a-InGaZnO4 model prepared by cooling at 3 K/ps, O atom (bonded to 3 Ga and 1 Zn; 2.46 Å from the defect) at an O vacancy holding one H (charge -1; as H on metal; the missing O was bonded to 1 Ga and 3 Zn; nearest metals Zn at 2.0 Å, Ga at 2.0 Å, In at 2.1 Å, Zn at 2.8 Å and Ga at 2.9 Å) by HSE06 on r2SCAN geometries (remark: such values missed their lab check; a learned potential made the glass; metals trap two of the electrons, and in HSE06 such forms are almost never as stable as charge +1) -> oxygen-17 quadrupolar coupling C_Q -3.26 MHz